Computed values

compound & symmetry & case & functional & result \\
\hline
Dy5Lu3Ir2In2 & F-43m & - & GGA-PBEsol & volume per atom 24.8 Å3/atom \\
Ca4Cd3ZnHf8O24 & P-1, no. 2 & - & r²SCAN & B_0 144 GPa \\
Cd3Zn7Al4Se15 & P1, no. 1 & - & DD-r2SCANH with spin-orbit coupling & calculated energy band gap 3.00 eV \\
Li3MnAu4Sn4 & P-43m, no. 215 & - & r²SCAN & largest site-resolved magnetic moment 4.24 Bohr magnetons; μ_0M 0.18 T; absolute value of the spin polarization at E_F 2 %; min(E_non-FM) − E_FM 11 meV per magnetic atom \\
GeSi7 & P63mc, no. 186 & - & HSE & calculated energy band gap 0.93 eV \\
CdAs2O6 & P-31m & neutral O vacancy, O-rich & r²SCAN & E_form 3.96 eV \\
BaNiO2 & Cmcm, no. 63 & carriers: electrons & HSE & minimum vertical separation between the two lowest conduction bands near the CBM (HSE06, up to 5 eV) 0.26 eV \\
LaAlI6 & P-1, no. 2 & - & HSE & calculated energy band gap 3.74 eV \\